Computed values

Task: estimate the transition-state theory on HSE06-D3(BJ)//r2SCAN+rVV10 result for the reaction [C5H7O2]* + HfCp2Me2 → Me* + [C5H7O2]Hf(C5H5)2Me (HfCp2Me2 = bis(cyclopentadienyl)dimethylhafnium) at a full inhibitor layer of acetylacetone (enol) (bound by Hacac + NH2* → C5H7O2* + NH3; 3.4 per nm²) on amorphous Si3N4 with 4.3×10¹⁴ cm⁻² NH2 and 4.3×10¹⁴ cm⁻² NH (1.16 nm² cell, gas at 10 Pa) (remark: not checked against measurements; from a constrained structure, not a true saddle; its edge-sharing tetrahedra may be unusually reactive; one patch of a glass that a learned potential made; the slab has a lower form; with estimated vibrations).
Answer: Arrhenius activation energy of the surface reaction starting from the adsorbed state at 250 °C 5.25 eV, base-10 logarithm of the unimolecular rate constant from the adsorbed state in s⁻¹ at 250 °C -39.7 and log10 of the probability of reaction per gas-surface collision at 250 °C -51.2

Q: What does transition-state theory on optB88-vdW//r2SCAN+rVV10 give for the reaction O-H* + Ru(acac)2(CO)2 → O-Ru(acac)(CO)2* + Hacac (Ru(acac)2(CO)2 = bis(acetylacetonato)dicarbonylruthenium) at a full inhibitor layer of bis(dimethylamino)dimethylsilane (bound by SiMe2(NMe2)2 + H* → SiC4H12N* + C2H7N; 0.7 per nm²) on methylated amorphous SiO2 with 2.8 Si-CH3/nm² and 1.4 OH/nm² (model of SiOCH) (1.45 nm² cell, gas at 10 Pa) (remark: not checked against measurements; from a constrained structure, not a true saddle; one patch of a glass that a learned potential made; the slab may have a lower form; with estimated vibrations)?
A: The Arrhenius activation energy of the surface reaction starting from the adsorbed state at 250 °C is 1.32 eV, the base-10 logarithm of the unimolecular rate constant from the adsorbed state in s⁻¹ at 250 °C is -1.0, the log10 of the backward rate constant (s⁻¹) at 250 °C is 10.4 and the log10 of the probability of reaction per gas-surface collision at 250 °C is -14.2.